DFT results

Mo3ReS8 (P-6m2), at 2 GPa / PBE+D3(BJ) / average volume per atom: 17 Å³ per atom
Ni1 P1 Sc1 (Pnma) / PBE / crystal density: 5.302 g cm⁻³ / mean nearest-neighbor separation: 2.445 Å / cell parameter a: 6.347 Å / b-axis lattice constant: 3.743 Å / unit-cell parameter c: 7.100 Å / ⟨d⟩ from the Sc site to its 13 NNs: 2.857 Å
Ge1 Pb2 Si1 (R3m) / PET-OMat-S (machine-learned potential) / E_f: 0.4 eV atom⁻¹
S2 Se1 Zn3 (P3m1), (11-20) in-plane biaxial strain of +1.2% / PET-MAD-S 1.6 (machine-learned potential) / energy difference ΔE with respect to the unstrained lattice: 2.586 meV atom⁻¹ / direction-averaged in-plane stress σ_ip (positive for tension): 1.621 GPa